Calculated properties

Formula  Space group  System  Functional  Remark  Result
C  Fd-3m, #227  interstitial Mn (Mn_{i}), charge +1, defect conc. 1E20 cm-3, w/o free-carrier scattering  r2SCAN + T-matrix and Boltzmann transport  this method missed its lab check on dopants that give free carriers; rough, as a distortion around the defect is nearly unstable  lattice contribution to thermal conductivity at 300 K including boundary scattering with Lb = 20 nm 53.2 W/mK; lattice contribution to thermal conductivity at 300 K including boundary scattering with Lb = 100 nm 113 W/mK; lattice contribution to thermal conductivity at 300 K including boundary scattering with Lb = 1000 nm 167 W/mK
5-layer stack of MoS2 in AbA BcB CaC AcA CaC stacking  -  bottom-up stacking notation, uppercase anions  r2SCAN+rVV10  -  in-plane lattice parameter a constrained to the monolayer value 3.171 Å
Si(100)-(2×1), with one H on each dimer atom  -  etch step H2O2(g) → OH (on the site's neighbour Si) + OH (on the site's own Si), with the surface's Si-Si parted (the first reaction of H2O2 near the Si-O back bond of (*O)2(*SiH)SiH; O inserted in two of its back bonds), 1.18 nm² cell  r2SCAN+rVV10  this method missed its lab check on barriers; another bond may react more easily  ΔE‡ relative to the adsorbed reactants 0.47 eV; transition state energy ETS referenced to the free reactants 0.13 eV; backward barrier 6.17 eV; largest energy rise from any state to a later one on the reaction profile (overall barrier) 0.47 eV
alpha-Ga2O3  R-3c, #167  H-for-O substitution (H_{O}), chemical potentials referenced to the elemental phases  HSE06  not checked against measurements  formation energy with the Fermi level at midgap 2.96 eV; most stable charge state with the Fermi level at midgap 1 e; formation energy at the VBM for charge state +1 0.64 eV
hydroxylated m-ZrO2(-111) surface (4.5 bridging OH/nm²)  -  reaction O-H* + HfCl4 → O-HfCl3* + HCl at a full inhibitor layer of acetylacetone (enol) (bound by Hacac + OH* → C5H7O2* + H2O; 3.0 per nm²), 10 Pa gas pressure, 1.33 nm² cell  transition-state theory on HSE06-D3(BJ)//r2SCAN+rVV10  not checked against measurements; from a constrained structure, not a true saddle; with estimated vibrations  Arrhenius activation energy referenced to the adsorbed state at 250 °C 0.37 eV; lg(k/s⁻¹) for the reaction starting from the adsorbed state, 250 °C 8.8; log10 of the reaction probability per impingement at T = 250 °C -4.1
amorphous In-Ga-Zn-O (In:Ga:Zn = 2:2:1)  -  In atom (bonded to 5 O; 3.66 Å from the defect) at interstitial H (charge +1; as a hydroxyl; nearest metals Zn at 2.3 Å, Zn at 2.5 Å, In at 2.7 Å, Ga at 2.9 Å and Ga at 3.0 Å)  r²SCAN  such values missed their lab check, which had only other elements; a learned potential made the glass; includes a lasting rearrangement of the glass  C_Q(¹¹⁵In) 332 MHz; ηQ 0.52
ferroelectric LiNbO3  -  W-for-Nb substitution (W_{Nb})  r2SCAN with HSE06 band edges  a further charge may be stable  most positive stable charge state 1 e; lower limit of the stable charge states -1 e
RhH(PF3)_ads on rhodium (111)  -  -  RPBE//rev-vdW-DF2  the same calculation in rev-vdW-DF2 missed its lab check; a ligand is bound by another atom than usual  ΔEf [Rh(s), HF(g), PH3(g), H2(g) reference] -1.26 eV
B–O bond scission by F⁻(aq) in the BF2–OSi(OH)3 cluster model of borosilicate glass  -  associative pathway, 3 additional explicit waters, etchant concentration 1 mol/L  DLPNO-CCSD(T)/CBS//B3LYP-D4 plus ωB97M-V/SMD solvation  this method missed its lab check; a lower path may exist  Δ‡G at 25 °C (greatest increase from the reactants or any preceding local minimum, counting those off the path) 137.5 kJ/mol; log10 of the Eyring rate constant per bond (s⁻¹) at 25 °C and 1 M etchant -11.3
α-SiO2(0001) (quartz) with 9.7 geminal Si–OH groups per nm²  -  B atom (bonded to 3 Cl, and to O of the surface) of intact adsorbed BCl3, coverage = 0.70/nm2  HSE06 ΔSCF on r2SCAN+rVV10 geometries  not checked against measurements  B 1s CLS relative to B coordinated to 3 Cl in an isolated BCl3 molecule -1.24 eV
InGaZnO4 quenched into the amorphous state at 270 K ps⁻¹  -  In atom (bonded to 6 O at 2.10 to 2.21 Å), defect-free, melt-quenched sample 4  LAK on r2SCAN geometries  such values missed their lab check, which had only other elements; a learned potential made the glass  C_Q(¹¹⁵In) -144 MHz
BN  F-43m  interstitial W  r²SCAN  -  nearest-neighbor W-N distance (charge state +3) 1.85 Å; nearest-neighbor W-N distance (charge state +2) 1.88 Å; nearest-neighbor W-B distance (charge state +1) 1.89 Å; nearest-neighbor W-B distance (charge state 0) 1.90 Å; nearest-neighbor W-B distance (charge state -2) 1.89 Å
wurtzite GaN  -  Hf-for-Ga substitution (Hf_{Ga}), charge state +1, free-carrier scattering neglected, directionally averaged  HSE06 (partly with r2SCAN force constants) + T-matrix and Boltzmann transport  the same calculation in r2SCAN missed its lab check on dopants that give free carriers; the defect's scattering is probably a little low; from a small supercell, whose images affect the defect strongly  threshold defect concentration (10% decrease in lattice thermal conductivity κ_lat, 300 K) 4.8e+18 cm⁻³; threshold defect concentration (50% decrease in lattice thermal conductivity κ_lat, 300 K) 7.5e+19 cm⁻³
interstitial oxygen near the interface between amorphous Al2O3 and bixbyite In2O3(001)  -  1.9 Å deep in the a-Al2O3 layer measured from interface 2, with bonds to 2 Al and 1 In when charged +2, and to 4 Al when charged -2  HSE06  one site in one model; a metastable level; the glass itself may hold the carrier; the defect moves or rebonds away from this site; its depth differs with its charge; this method missed its lab check  trap energy ET − EV for the -1/-2 transition, with respect to the a-Al2O3 valence band 1.94 eV; separation between the amorphous Al2O3 conduction-band edge and the -1/-2 trap level, EC − Et 3.50 eV
BH2Cl_ads on molybdenum (110)  -  -  RPBE//rev-vdW-DF2  the same calculation in rev-vdW-DF2 missed its lab check on binding energies  harmonic Gibbs free energy of adsorption at 10 Pa and 200 °C -0.70 eV; harmonic Gibbs free energy of adsorption at 10 Pa and 300 °C -0.44 eV; harmonic Gibbs free energy of adsorption at 10 Pa and 400 °C -0.17 eV
sinoite (Si2N2O)  -  Al-H pair (Al_{Si}–H_{i}), charge +1, spin 1/2, about C1 symmetry, nucleus: O with 2 Si at 1.61 to 1.65 Å, 2.68 Å from the atom with the most spin  PBEsol on HSE06 geometries  -  Fermi contact hyperfine coupling a_iso of ¹⁷O 0.20 MHz; ¹⁷O dipolar hyperfine coupling T (A∥ = a_iso + 2T) -4.67 MHz; ¹⁷O nuclear quadrupole coupling e²Qq/h -4.82 MHz; Voronoi atomic spin population ρ 0.026 electrons
dissociative electron ionisation of an isolated TiHCl molecule into TiCl⁺, atomic hydrogen and 2 outgoing electrons  -  -  CCSD(T)//ωB97X-D3(BJ)  not checked against measurements  0 K thermochemical limit for the reaction 9.89 eV
Al3Sc  -  A step (close-packed, with a square microfacet) on the (111) surface, L12 structure, unreconstructed, one layer high, from the vicinal (223) surface with terraces 11.6 Å wide, second lowest-energy edge termination in PBEsol at midway chemical potentials, whose least coordinated atom is Al with 7 neighbours, with 0.33 fewer Sc atoms per period than the crystal and its terraces would have, mean over the Al atoms with 10 neighbours within 3.46 Å  PBEsol  -  displacement Δz from the ideal bulk site along the outward normal of the vicinal surface 0.13 Å; average bond length change relative to bulk 0.6 %
amorphous In-Ga-Zn-O (In:Ga:Zn = 5:1:3)  -  Zn atom (bonded to 4 O at 1.87 to 2.08 Å), defect-free, melt-quenched sample 2  LAK on r2SCAN geometries  such values missed their lab check; a learned potential made the glass  C_Q (e²qQ/h) of ⁶⁷Zn -22.7 MHz
gaseous Nb(NMe2)3  -  name: tris(dimethylamido)niobium  r2SCAN-D4//ωB97X-D3(BJ)  not checked against measurements  first vertical ionization energy 5.73 eV; adiabatic ionisation energy 4.96 eV
gas-phase dissociative ionization e⁻ + (SiMe2OMe)2O → CH3Si(O)(CH3)OCH3 + SiMe2(OMe)⁺ + 2 e⁻  -  parent molecule: 1,3-dimethoxytetramethyldisiloxane  PBE0-D3(BJ)//ωB97X-D3(BJ)  not checked against measurements  0 K thermochemical limit for the reaction 11.81 eV
gas-phase reaction Ir(guan)3 → Ir(guan)2 + guan  -  guan: N,N'-diisopropyl-2-dimethylamidoguanidinato  a collision-limit estimate on r2SCAN-D4//PBE0-D3(BJ)  not checked against measurements  log10 k∞ (s⁻¹), upper bound, 200 °C -4.3; log10 k∞ (s⁻¹), upper bound, 300 °C 0.5; log10 k∞ (s⁻¹), upper bound, 400 °C 3.9
aqueous oxidation of the Si-Si bond of Si(SiH3)(CH3)(OH)-SiH3 (a cluster model of silicon with carbon) by HO2⁻  -  reactants plus 3 explicit H2O, etchant conc. 1 M, multistep oxidative route  B3LYP-D4/C-PCM  this method missed its lab check  free-energy increase ΔG at 25 °C between the two states identified by ωB97M-V as setting the barrier 50.9 kJ/mol
amorphous HfAl2O5  -  reaction Al-O + NH3 → Al-NH2 + H-O of one molecule with one Al-O bond, at one 1.83 Å bond picked for a low transition state and for a low product, with the attacked Al bonded to 4 O, and the leaving O to 2 Al and 1 Hf at angles of 109° and 132° to the bond  PBE0-D3(BJ) on r2SCAN+rVV10 geometries  barely checked against measurements; a learned potential made the glass; other bonds change too; probably about 0.2 eV too low, to judge by coupled cluster on molecules; the search is unsure in glasses with a metal  barrier height ΔE‡ relative to the infinitely separated molecule and glass 1.11 eV